Computed values

We ran DFT-r2SCAN on La3Sn4 in Cmcm, orthorhombic and found that its shear modulus G is 33 GPa and its E-modulus is 83 GPa.
When TaRu3 in Pm-3m, cubic is calculated with DFT-r2SCAN, the shear modulus G is 137 GPa and the E-modulus is 358 GPa.
When Sc3Te2S2 in C2/m, monoclinic is calculated with r2SCAN+rVV10, the shear modulus G is 38 GPa and the E-modulus is 96 GPa.
When TiRu3O8 in Immm is calculated with DFT-r2SCAN, the shear modulus G is 102 GPa and the E-modulus is 270 GPa.